{"formula": "CrO2Cl2 on hydroxylated α-Al2O3(0001) with 15.3 bridging OH per nm²", "case": "coverage 0.73 per nm², intact", "xc": "r2SCAN+rVV10", "remark": "the gap nearly closes, so it's sensitive to the cell and method", "adsorbate charge state from Bader charge analysis (net charge, electron gain negative) [e]": -0.11, "vacuum level shift upon adsorption [eV]": 0.16}
{"formula": "thermal ALD of Rh on Rh(111) from Rh(CH2CHCHCH2)Cp, then O2, then NH3", "case": "doses: 10 Pa for 2 s then 100 Pa for 10 s then 100 Pa for 10 s, with 5 s purges", "xc": "a mean-field microkinetic model on optB88-vdW//rev-vdW-DF2 (worse than guessing on published processes)", "remark": "this model missed its lab check; the precursor already loosens a ligand as it lands; the model has no sink for the precursor's carbon, so any that stays limits growth", "lower limit of the ALD temperature window (scanned from 50 to 400 °C) [°C]": 200}
{"formula": "baddeleyite-type hafnium(IV) oxide", "case": "substitutional nitrogen on the oxygen site, on the O site with 3 Hf neighbours at a mean 2.08 Å, net spin 1 μB at charge +2 and 0 μB at charge +1, in a metastable form at charge +1", "xc": "DD-r2SCAN", "remark": "it has rearranged away from the named sites; one charge is never the lowest (negative U)", "ΔQ (+2/+1) [amu^½ Å]": 4.72, "ΔR_max between charge states +2 and +1 [Å]": 0.44}
{"formula": "diamond cubic elemental silicon", "sg": "Fd-3m, No. 227", "case": "complex of a substitutional boron dopant and a substitutional sulfur dopant, charge 0, spin 1/2, about C3v symmetry, nucleus: S with 3 Si at 2.32 to 2.33 Å, part of the defect, 3.06 Å from the atom with the most spin", "xc": "HSE06", "remark": "probably depends on the cell's size", "C_Q(³³S) [MHz]": 20.4, "quadrupole asymmetry parameter": 0.00, "spin density integrated over the atom's Voronoi cell [electrons]": 0.025, "s-orbital spin population in the atom's PAW sphere [electrons]": 0.025, "l = 1 component of the spin population in the atom's PAW sphere [electrons]": -0.009}
{"formula": "reaction Ni(CH2CHCH2)(Cp)* → Ni(CH2CHCH2)* + (Cp)* on Ni/Si-terminated NiSi(111) precovered with 13.0 Si per nm²", "case": "1.16 nm² cell", "xc": "optB88-vdW//rev-vdW-DF2", "remark": "the same calculation in rev-vdW-DF2 missed its lab check on clean surfaces' barriers; the clean surface was searched harder than the layer; DFT didn't follow the whole path; it binds differently on the clean surface; the clean surface's value is doubtful", "transition-state destabilization relative to the clean surface, both energies referenced to the gas (positive = less stable) [eV]": 1.58}
{"formula": "HfBr4 adsorbed at the hydroxylated (001) surface of anatase TiO2, with a terminal OH density of 4.7 nm⁻²", "case": "coverage 0.78 per nm², intact", "xc": "r2SCAN+rVV10", "remark": "distant slab atoms move, so it may depend on the cell's size; the real surface's reconstruction is left out", "slab deformation energy [eV]": 5.06, "adsorbate preparation energy [eV]": 5.72, "adsorbate-slab interaction energy, excluding deformation energies [eV]": -12.56, "nonlocal dispersion contribution to the adsorption energy [eV]": -0.95, "ΔZPE of adsorption [eV]": 0.03, "highest harmonic ν̃ of the adsorbate [1/cm]": 167}
{"formula": "clean Ru(0001) surface", "case": "F atom (bonded to 3 Ru of the surface; one of 3 alike) of reacted SF6 (split into F3S (on Ru) and 3 × F (on Ru)), coverage 0.99 per nm²", "xc": "RPBE ΔSCF on r2SCAN+rVV10 geometries", "remark": "not checked against measurements; other products may be lower", "chemical shift of the fluorine 1s binding energy relative to fluorine bonded to sulfur in SF6 vapour, corrected by adding the work function of the adsorbate-free surface [eV]": -6.57}
{"formula": "Rh2Si", "sg": "Pnma", "xc": "r2SCAN", "remark": "not checked against measurements", "total Fermi surface area, summed over both spins [Å⁻²]": 21.9, "mean Fermi velocity v_F [×10⁵ m/s]": 2.83, "density of states at the Fermi level [states/(eV atom)]": 0.768}
{"formula": "WOCl4(ads) → WCl4(ads) + O(ads) on the W(110) surface", "xc": "RPBE//rev-vdW-DF2", "remark": "this method puts whole depositions too far uphill", "ΔE_r (each adsorbed species calculated separately) [eV]": -0.92}
{"formula": "gaseous SnF(OH)3", "case": "name: fluorotrihydroxotin", "xc": "ωB97X-D3(BJ)", "zero-point vibrational energy [eV]": 1.135, "lowest vibrational frequency in the harmonic approximation [1/cm]": 86, "highest vibrational frequency in the harmonic approximation [1/cm]": 3895}
{"formula": "P-doped Cu Σ5 (310)[001] symmetric tilt grain boundary (fcc)", "case": "one solute atom per 0.81 nm²", "xc": "PBEsol", "remark": "only its sign in r2SCAN was checked against measurements", "Rice-Wang embrittlement energy per solute atom, signed negative for embrittlers and positive for cohesion enhancers, solute not redistributed after cleavage [eV]": -0.51}
{"formula": "oxygen vacancy near the a-HfO2/a-In3GaZn2O8 interface", "case": "0.0 Å into the amorphous HfO2 from interface 2, total charge +1, reaction: H in the O vacancy → the vacancy + H on a nearby anion", "xc": "HISS", "remark": "one path at one site in one model; the reactants have a lower arrangement; the products have a lower arrangement; not checked against measurements", "total-energy change from initial to final state [eV]": 1.32}
{"formula": "beta-trisilicon tetranitride", "sg": "P6_3/m, No. 176", "case": "substitutional palladium on the silicon site, net spin 2 μB at charge -2 and 1 μB at charge -3", "xc": "DD-r2SCAN", "ΔQ (-2/-3) [amu^½ Å]": 4.69, "ΔR_max between charge states -2 and -3 [Å]": 0.41}
{"formula": "sinoite (disilicon dinitride oxide)", "case": "complex of substitutional aluminum on the silicon site and the oxygen vacancy, charge 0, spin 1/2, about C1 symmetry, nucleus: N with 3 Si at 1.71 to 1.74 Å, 1.71 Å from the atom with the most spin, the 3rd highest in isotropic coupling's size of 3 such", "xc": "HSE06", "remark": "this charge is never the stable one", "l = 1 component of the spin population in the atom's PAW sphere [electrons]": 0.047}
{"formula": "gaseous Ga(PH3)", "case": "name: (phosphine)gallium", "xc": "PBE0-D3(BJ)//ωB97X-D3(BJ)", "remark": "not checked against measurements", "ionization energy without geometry relaxation [eV]": 5.55, "AIE [eV]": 5.42, "EA_v [eV]": 0.26, "adiabatic electron affinity (EA_a) [eV]": 0.40, "vertical detachment energy (VDE) of the anion [eV]": 0.44}
{"formula": "Ge-substituted wurtzite Al0.67Sc0.33N (cation-site fraction 6.25%) with compensating cation vacancies (cation-site fraction 2.08%)", "case": "stress-free, one quasi-random Al28Sc16Ge3N48 cell, uniform polarization reversal through the layered hexagonal structure", "xc": "PBEsol", "remark": "the same calculation in r2SCAN+rVV10 missed its lab check; real films switch at far lower fields", "theoretical intrinsic coercivity from the steepest slope of the polarization-reversal path, forward [MV/cm]": 11.0, "intrinsic coercive field from the maximum slope of the switching path, backward [MV/cm]": 11.8}